Simulation summary

Formula & Space group & Functional & Remark & Result \\
\hline
SrCaMgPSb & Cmc2$_1$ & PBEsol+D3 & - & harmonic average of the effective mass of holes over crystal directions 0.410 m0 \\
Sn$_2$SeSC$_2$N$_2$F$_2$ & Pmn2$_1$ & r²SCAN+rVV10 & doubtful & harmonic average of the effective mass of holes over crystal directions 1.115 m0 \\
Al$_5$P$_2$AsSb$_2$ & Imm2 & PBEsol & - & harmonic average of the effective mass of holes over crystal directions 0.313 m0 \\
MgCdHg$_4$S$_6$ & Cm & LDA & - & harmonic average of the effective mass of holes over crystal directions 0.184 m0 \\
Ca$_3$PBrCl$_2$ & P4/mmm & PBEsol & - & harmonic average of the effective mass of holes over crystal directions 0.398 m0; Voigt–Reuss–Hill shear modulus 27.68 GPa; Hill Young's modulus E$_H$ 68.17 GPa; frequency of the highest optical mode at Γ in the computed cell 284.8 cm^-1; ΔE$_{mix}$ vs. Pm$\bar{3}$m Ca$_3$PBr$_3$ and Pm$\bar{3}$m Ca$_3$PCl$_3$ 4.277 meV atom⁻¹; Poisson's ratio (Hill) 0.232 \\
BeAg2SnS4 & I-42m & r2SCAN & - & harmonic average of the effective mass of holes over crystal directions 0.388 m0 \\
Mg$_2$PbSe$_2$Te & Cmc2$_1$ & LDA & - & harmonic average of the effective mass of holes over crystal directions 0.964 m0 \\
AcHO2 & P21 & PBEsol & doubtful & harmonic average of the effective mass of holes over crystal directions 1.748 m0 \\
Cs$_2$NiCl$_5$ & I4mm & PBEsol & - & harmonic average of the effective mass of holes over crystal directions 1.882 m0; Voigt–Reuss–Hill shear modulus 5.92 GPa; Hill Young's modulus E$_H$ 15.17 GPa; c$_{11}$ 17.50 GPa; c$_{12}$ 6.85 GPa; c$_{13}$ 9.22 GPa \\
ThZr$_2$O$_6$ & C2/m & SG4 & doubtful & harmonic average of the effective mass of holes over crystal directions 1.231 m0 \\
MgZn$_2$F$_6$ & P$\bar{3}$1m & PBEsol & - & harmonic average of the effective mass of holes over crystal directions 2.175 m0; Voigt–Reuss–Hill shear modulus 41.23 GPa; Hill Young's modulus E$_H$ 108.6 GPa; c$_{11}$ 159.7 GPa; c$_{12}$ 82.10 GPa \\
Na$_3$BrI$_2$ & I4/mmm & r2SCAN & doubtful & harmonic average of the effective mass of holes over crystal directions 0.927 m0 \\
BeZn$_3$Se$_2$S$_2$ & Cmm2 & AM05+U & - & harmonic average of the effective mass of holes over crystal directions 0.430 m0; Voigt–Reuss–Hill shear modulus 38.40 GPa; Hill Young's modulus E$_H$ 98.00 GPa; frequency of the highest optical mode at Γ in the computed cell 487.9 cm^-1; ΔE$_{mix}$ vs. P$\bar{4}$3m BeZn$_3$Se$_4$ and P$\bar{4}$3m BeZn$_3$S$_4$ 12.00 meV atom⁻¹; Poisson's ratio (Hill) 0.276 \\
CuIrS2 & C2/m & r2SCAN & - & harmonic average of the effective mass of holes over crystal directions 0.908 m0 \\
ordered Sb$_2$Se$_{0.5}$S$_{0.5}$Te$_2$ & No. 6 & r²SCAN+D3(BJ) & - & harmonic average of the effective mass of holes over crystal directions 0.205 m0; frequency of the highest optical mode at Γ in the computed cell 237.6 cm^-1; ΔE$_{mix}$ vs. P2/m Sb$_2$SeTe$_2$ and P2/m Sb$_2$STe$_2$ -0.110 meV atom⁻¹ \\
RbCoBiCl6 & P312 & r²SCAN+rVV10 & doubtful & harmonic average of the effective mass of holes over crystal directions 3.794 m0 \\
Cs$_4$Au$_4$I$_7$Br$_5$ & Cmm2 & r2SCAN & - & harmonic average of the effective mass of holes over crystal directions 0.118 m0; ΔE$_{mix}$ vs. I4/mmm CsAuBr$_3$ and I4/mmm CsAuI$_3$ 1.958 meV atom⁻¹ \\
RbCaH3 & Pm-3m & r²SCAN-L & - & harmonic average of the effective mass of holes over crystal directions 1.601 m0 \\
KTlI$_2$ & C2/m & r2SCAN & - & harmonic average of the effective mass of holes over crystal directions 1.083 m0; Voigt–Reuss–Hill shear modulus 6.35 GPa; Hill Young's modulus E$_H$ 16.56 GPa; Poisson's ratio (Hill) 0.305; v$_L$ (polycrystal) 2.206 km s⁻¹; transverse wave speed c$_T$ in a polycrystalline solid 1.169 km s⁻¹ \\
rock-salt MgSe & Fm$\bar{3}$m & vdW-DF-cx & - & harmonic average of the effective mass of holes over crystal directions 0.358 m0; Voigt–Reuss–Hill shear modulus 44.41 GPa; Hill Young's modulus E$_H$ 107.3 GPa; c$_{11}$ 124.5 GPa; c$_{12}$ 29.64 GPa; c$_{44}$ 42.43 GPa \\
Mg$_2$NbIr & F$\bar{4}$3m & PBEsol & doubtful & harmonic average of the effective mass of holes over crystal directions 0.242 m0 \\
Cd$_2$Mg$_3$ZnO$_6$ & Cm & r2SCAN & - & harmonic average of the effective mass of holes over crystal directions 1.024 m0 \\
Na$_5$HCl$_2$F$_2$ & C2/m & r2SCAN & doubtful & harmonic average of the effective mass of holes over crystal directions 4.503 m0 \\
ordered Ba$_{0.75}$Sr$_{0.25}$O & Amm2 & optPBE-vdW & - & harmonic average of the effective mass of holes over crystal directions 2.263 m0; frequency of the highest optical mode at Γ in the computed cell 391.6 cm^-1 \\